Simulation summary

HfO2/SiO2/Si(110), O vacancy (charge 0; 2.5 Å into the amorphous SiO2 from the Si/SiO2 interface at the channel's upper face; nearest its centre are Si at 1.3 Å, Si at 1.3 Å and O at 2.0 Å) in a stack / PBEsol on HSE06 geometries (remark: atoms' shifts narrowly missed their lab check; one small model of the interface) / O 1s ΔBE due to the defect (initial state, single atom, r = 2.7 Å from the defect centre): -0.08 eV / O 1s ΔBE due to the defect (initial state, single atom, r = 2.8 Å from the defect centre): 0.06 eV / Si 2p ΔBE due to the defect (initial state, single atom, r = 3.2 Å from the defect centre): 0.03 eV / Si 2p ΔBE due to the defect (initial state, single atom, r = 3.4 Å from the defect centre): 0.04 eV / O 1s ΔBE due to the defect (initial state, single atom, r = 3.5 Å from the defect centre): -0.10 eV / O 1s ΔBE due to the defect (initial state, single atom, r = 3.6 Å from the defect centre): 0.00 eV
4H-SiC, gold replacing silicon (Au(Si)), at a hexagonal (h) Si lattice site, total spin moment 3 μB in the 0 charge state and 2 μB in the -1 charge state / DD-r2SCAN (remark: from an extrapolated curve; such barriers missed their lab check, and real ones can be far lower) / classical electron capture barrier at charge 0 from the configuration coordinate diagram: 2.04 eV